Calculated properties

- cleavage of fluorine from surface-bound PF$_3$, with PF$_2$ and F both staying adsorbed, on tetragonal MoSi$_2$(112) terminated by silicon: harmonic transition-state theory on RPBE//rev-vdW-DF2 log10 of the reverse rate coefficient in s⁻¹ per surface site at 300 °C, for unit coverages of the reacting species -2.7, reactive sticking coefficient at 300 °C (log10) -7.9
- noncentrosymmetric orthorhombic Pca2₁ polymorph of ZrO$_2$, (001) film, ε$_{biax}$ = -2%, homogeneous ferroelectric switching, oxygen-crossing path, Pbcm intermediate structure: HSE06 on r²SCAN+rVV10 geometries (remark: not checked against measurements) ferroelectric switching energy barrier 152.2 meV per formula unit
- atomic Ti adlayer on Si-terminated C49-TiSi$_2$(021) (a < c < b), surface cell area 1.36 nm²: r²SCAN+rVV10//rev-vdW-DF2 (remark: not checked against measurements) adsorbate formation energy averaged over the layer, 0.7 nm⁻², taking Ti(s) as the zero of energy for Ti -0.60 eV
- a-SiO$_2$ (4.1 OH/nm²), reaction Ru(chd)(CO)3 → Ru(chd)(CO)2* + CO (Ru(chd)(CO)3 = tricarbonyl(1,3-cyclohexadiene)ruthenium) at a full inhibitor layer of bis(dimethylamino)dimethylsilane (bound by SiMe2(NMe2)2 + H* → SiC4H12N* + C2H7N; 2.1 per nm²), 1.45 nm² supercell, gas pressure 10 Pa: transition-state theory on optB88-vdW//r²SCAN+rVV10 (remark: not checked against measurements; one patch of a glass that a learned potential made; the slab has a lower form; with estimated vibrations) decadic logarithm of the rate coefficient in s⁻¹ for reaction out of the adsorbed state at 250 °C -7.7
- a-Al$_2$O$_3$ (7.2 OH/nm²), H2 adsorbed on a full inhibitor layer of (dimethylamino)trimethylsilane (bound by SiMe3(NMe2) + H* → SiC3H9* + C2H7N; 2.7 per nm²), 1.11 nm² supercell, gas pressure 10 Pa: transition-state theory on HSE06-D3(BJ)//r²SCAN+rVV10 (remark: r2SCAN+rVV10 missed its lab check on layers' densities and losses; one patch of a glass that a learned potential made; the slab has a lower form) log₁₀ of the equilibrium fractional surface coverage of the undissociated molecule at 250 °C, reactions excluded -6.9
- thermal ALD of Rh on Rh(111) from Rh(CH2CHCHCH2)Cp, then H2O2, doses: 10 Pa for 2 s then 100 Pa for 10 s, with 5 s purges: a mean-field microkinetic model on RPBE//rev-vdW-DF2 (worse than guessing on published processes) (remark: this model missed its lab check; depends on steps whose barriers are unknown; the precursor already loosens a ligand as it lands; the model has no sink for the precursor's carbon, so any that stays limits growth; no growth of Rh, with solid C favoured; that may be false, as this functional puts deposition too far uphill) net Rh growth per cycle at 100 °C 0.00 atoms/nm²
- SiH* on the Ni-terminated δ-Ni$_2$Si(100) surface (axes b < a < c): r²SCAN+rVV10//rev-vdW-DF2 (remark: the same calculation in rev-vdW-DF2 missed its lab check) ΔE$_f$ [SiH$_4$(g)/H$_2$(g) reference] -1.07 eV
- amorphous InGaZnO$_4$ quenched at 270 K/ps, O atom (bonded to 1 Ga and 3 Zn; to 1 Ga and 2 Zn without the defect; 3.19 Å from the defect) at an O vacancy holding one H (charge +1; as H on metal; the missing O was bonded to 1 In and 2 Zn; nearest metals Zn at 1.8 Å, In at 2.2 Å, Zn at 2.3 Å, In at 2.8 Å and Ga at 3.1 Å): r2SCAN (remark: not checked against measurements; a learned potential made the glass; includes a lasting rearrangement of the glass; without the cell's charged background, about 0.2 eV higher per unit of positive charge; with the core hole its sign may differ) initial-state ΔBE(O 1s) vs. the O mean in the defect-free film 0.15 eV, ΔE$_B$(O 1s, initial state) with respect to the same site in the defect-free cell 0.40 eV
- reaction NbH$_5$(g) + e⁻ → NbH$_4$⁻(g) + H(g): CCSD(T)//ωB97X-D3(BJ) (remark: not checked against measurements) reaction threshold energy from thermochemistry at 0 K 0.66 eV
- the gas-phase reaction NbF5(py) → NbF5 + pyridine, py: pyridine: a collision-limit estimate on r²SCAN-D4//PBE0-D3(BJ) (remark: not checked against measurements) log10 of the upper limit to the high-pressure-limit rate constant (s⁻¹) at 200 °C 4.9, log10 of the upper limit to the high-pressure-limit rate constant (s⁻¹) at 300 °C 7.2, log10 of the upper limit to the high-pressure-limit rate constant (s⁻¹) at 400 °C 8.8
- H-covered Si(001)-2×1, neutral N atom on Si's site, 2.36 nm² cell: rev-vdW-DF2//r²SCAN+rVV10 (remark: r2SCAN+rVV10 missed its lab check; includes a rearrangement of the surface) segregation energy from the ninth atomic layer to the top atomic layer (negative if favourable) -0.79 eV, segregation energy from the ninth atomic layer to the third atomic layer (between the dimer rows) (negative if favourable) 0.28 eV, segregation energy from the ninth atomic layer to the third atomic layer (under a dimer row) (negative if favourable) -0.48 eV, segregation energy from the ninth atomic layer to the fourth atomic layer (between the dimer rows) (negative if favourable) 0.19 eV, segregation energy from the ninth atomic layer to the fourth atomic layer (under a dimer row) (negative if favourable) -0.23 eV, segregation energy from the ninth atomic layer to the sixth atomic layer (negative if favourable) 0.02 eV
- asymmetric 61.9° grain boundary (1 -5 5)/(-7 -1 1) (Σ17) in bcc W: r2SCAN (remark: a lower structure may exist) largest Voronoi-vertex distance to the nearest nucleus 2.22 Å
- cyclo[CH$_2$CHCHCHCHCH](ad) → C$_6$H$_6$(ad) + H(ad) on ruthenium (10$\bar{1}$5): optB88-vdW//rev-vdW-DF2 (remark: not checked against measurements) surface reaction energy ΔE, each adsorbate in its own cell -0.48 eV
- NiAl [Pm-3m], Rh on Al's site: LAK + defect scattering theory (remark: not checked against measurements) specific residual resistivity (dilute limit) 8.41 μΩ cm per at.%
- diffusion of the interstitial H along the Σ13 (510)[001] symmetric tilt grain boundary in diamond-cubic Si, charge -1: PBEsol (remark: not checked against measurements; no finite-size charge correction) activation energy for migration along [001] 0.64 eV, activation energy for migration along [1$\bar{5}$0] 0.64 eV, lowest-direction migration energy relative to bulk 0.30 eV
- RuTi [Pm-3m], Mo on Ti's site: optB86b-vdW on r²SCAN geometries (remark: not checked against measurements) E$_{sol}$(Mo), μ_Mo = E$_{bulk}$(Mo), μ_Ti = E$_{bulk}$(Ti) 1.99 eV
- oxidation of the Ga–P bond in the GaP cluster model Ga(OH)$_2$(H$_2$O)-PH$_2$ by Cl$_2$ in aqueous solution, 3 additional explicit water molecules, 1 M etchant, stepwise oxidation: ωB97M-V/SMD//B3LYP-D4 (remark: this method missed its lab check; includes the metal's uptake of water; the metal may hold too few waters) ΔE$_{elec}$ of the reactant complex vs. separated reactants -64.5 kJ mol⁻¹, electronic energy of the first intermediate relative to the separated reactants (with the bond whole and no new group other than water on the metal after the oxidant has split) -281.4 kJ/mol, electronic energy of the second intermediate relative to the separated reactants (with the bond whole and no new group other than water on the metal after the oxidant has split) -301.1 kJ/mol, electronic energy of the third intermediate relative to the separated reactants (with the bond whole and a new group other than water on the metal after the oxidant has split) -313.7 kJ/mol, ΔE$_{el}$(separated reactants → TS4, Ga–P scission) -306.3 kJ mol⁻¹, electronic energy of the post-reactive complex measured from the reactants at infinite separation -417.9 kJ mol⁻¹
- amorphous In-Ga mixed oxide with a molar In-to-Ga ratio of 3:1, O atom (bonded to 4 In; 3.04 Å from the defect) at an O vacancy holding one H (charge -1; as H on metal; the missing O was bonded to 3 In and 1 Ga; nearest metals Ga at 1.3 Å, In at 1.7 Å, In at 2.6 Å, In at 2.6 Å and In at 3.7 Å): HSE06 on r²SCAN geometries (remark: such values missed their lab check; a learned potential made the glass; metals trap two of the electrons, and in HSE06 such forms are almost never as stable as charge +1) ¹⁷O quadrupolar coupling constant C_Q 2.22 MHz
- Nb(110) slab with a single Ti-for-Nb substitution at 2.2 Å depth: rev-vdW-DF2 vertical position of Ti above the clean surface's outermost atoms -2.24 Å, off-site relaxation distance of titanium 0.01 Å, Ti–Nb nearest-neighbour distance 2.79 Å, QTAIM charge of Ti 0.86 e, greatest distance moved by a host atom 0.09 Å
- free-standing monolayer GaTe: r²SCAN+rVV10 (remark: such values missed their lab check) energy of the top of the valence band, referenced to the vacuum level -5.54 eV
- In/Nb co-substituted Pca2₁ HfO$_2$ (In on 6.25% of cation sites, Nb on 6.25% of cation sites), zero stress, one Hf$_{28}$In$_2$Nb$_2$O$_{64}$ special quasirandom structure (SQS): r²SCAN+rVV10 Z*(In), mean 3.67 e, Z*(Hf), mean 5.23 e, Z*(Nb), mean 6.16 e, Z*(O), mean -2.59 e
- hydroxylated bixbyite Y2O3(111), with 3.1 bridging OH per nm², surface Y atom (bonded to 5 O, and to C of the adsorbate; 1.3 Å below the adsorbate-free surface's top heavy atom) beside the adsorbed product of the step OH* + aniline → NHPh* + H2O, coverage 0.52 per nm²: HSE06 ΔSCF on r²SCAN+rVV10 geometries (remark: its lab check passed, but had no case like this; the product may have lower forms; less sure for a transition metal in a compound) XPS chemical shift of Y 3d5/2 from the substrate component 0.17 eV
- gaseous WHCl3: r²SCAN-D4//PBE0-D3(BJ) E(BS singlet) − E(triplet) 33.6 kJ mol⁻¹
- isolated neutral Ne–Ru atom pair, lowest state found, referenced to the free atoms: scalar-relativistic LDA (remark: not checked against measurements) E$_{int}$ at R = 1.8 Å 1.795 eV, E$_{int}$ at R = 2 Å 0.842 eV, E$_{int}$ at R = 2.2 Å 0.332 eV, E$_{int}$ at R = 2.4 Å 0.116 eV, E$_{int}$ at R = 2.6 Å 0.022 eV, E$_{int}$ at R = 2.8 Å -0.018 eV
- amorphous In-Ga-Zn oxide (In:Ga:Zn = 3:2:1), H atom (neighbours Ga at 1.91 Å (which has 4 O), In at 2.43 Å (4 O); nearest O at 2.13 and 2.41 Å) with the most spin in its sphere at interstitial H (charge 0; as H on metal; nearest metals Ga at 1.9 Å, In at 2.4 Å, In at 2.5 Å, In at 2.6 Å and Ga at 2.9 Å): LAK on r²SCAN geometries (remark: a learned potential made the glass; this form is never the stable one in HSE06) isotropic hyperfine coupling a$_{iso}$(¹H) 1050 MHz, ¹H hyperfine coupling tensor principal component (smallest in magnitude) 1044 MHz, intermediate-magnitude principal value of the ¹H hyperfine tensor 1049 MHz, principal ¹H hyperfine coupling constant of greatest magnitude 1055 MHz
- clean Cu(111) surface, full inhibitor layer of ethanol (bound by EtOH → C2H5O* + ½ H2), 4.7 molecules per nm² in a 1.48 nm² surface cell: r²SCAN+rVV10 (remark: this method missed its lab check on layers' densities and losses) average reaction energy per molecule -0.51 eV, reaction energy for returning the most weakly bound molecule to the layer -0.37 eV
- B19 RhMo, single-crystalline, (010) top surface, I ∥ [100], specularity parameter p = 0 at all surfaces: PBEsol + a Boltzmann size-effect model (remark: not checked against measurements; its bulk resistivity comes from a calculation that missed its lab check; the lattice has imaginary phonons at 295 K in one or more functionals) electrical resistivity as a 5 nm thin film at 295 K 16.3 μΩ-cm, electrical resistivity as a 10 nm thin film at 295 K 13.9 μΩ-cm, electrical resistivity as a 20 nm thin film at 295 K 12.6 μΩ-cm
- neutral complex [WF$_6$(H$_2$O)] in water, capped trigonal prismatic, singlet: B3LYP-D4/C-PCM with no outer waters shortest bonded W–F distance 1.871 Å, longest W–F bond 1.890 Å, W–O(H2O) bond length 2.204 Å
- TaN [Fm$\bar{3}$m], (001)[110] shear loading, all other σ$_{ij}$ = 0: PBEsol (remark: in r2SCAN the structure is unstable, or nearly so, even before it's strained) τ$_{true}$ at shear strain γ = 16.6% 9.72 GPa, τ$_{true}$ at shear strain γ = 17.5% 9.84 GPa, τ$_{true}$ at shear strain γ = 21% 11.4 GPa, τ$_{true}$ at shear strain γ = 24.5% 14.2 GPa, τ$_{true}$ at shear strain γ = 28% 17.6 GPa, τ$_{true}$ at shear strain γ = 31.5% 20.9 GPa
- monoclinic HfO2 [P21/c], vanadium (V, which isn't a vacancy) on Hf's site, charge +1, atom: Hf with 7 O at 2.03 to 2.20 Å, 3.9 Å from the defect: r2SCAN Hf Bader charge q (ground state) 2.66 e, change in Hf Bader charge relative to the perfect crystal 0.01 e
- monoclinic Ga$_2$O$_3$, K$_\text{i}$ migration, path: the lowest for long-range travel along one line, charge +1: r2SCAN (remark: a rival form or path lies close; not checked against measurements) E$_m$(ΔV/V$_0$ = -1.5%, hydrostatic strain) 0.374 eV, E$_m$(ΔV/V$_0$ = +1.5%, hydrostatic strain) 0.379 eV, diffusion barrier at -2% equibiaxial strain in the (001) plane 0.945 eV, diffusion barrier at +2% equibiaxial strain in the (001) plane 0.032 eV, E$_m$ under [100] uniaxial stress at -1% strain 0.461 eV, E$_m$ under [100] uniaxial stress at +1% strain 0.282 eV
- the gas-phase abstraction Ru(cymene)(chd) + OH → Ru(cyclo[C(C(CH3)2)CHCHC(CH3)CHCH])(chd) + H2O, chd: 1,3-cyclohexadiene, cymene: p-cymene: transition-state theory with Eckart tunneling on PW6B95-D3(BJ)//ωB97X-D3(BJ) (remark: not checked against measurements; overstated, as the saddle lies below the reactants) log10(k$_∞$/cm³ molecule⁻¹ s⁻¹) at 100 °C -9.3, log10(k$_∞$/cm³ molecule⁻¹ s⁻¹) at 200 °C -9.2, log10(k$_∞$/cm³ molecule⁻¹ s⁻¹) at 300 °C -9.4, log10(k$_∞$/cm³ molecule⁻¹ s⁻¹) at 400 °C -9.7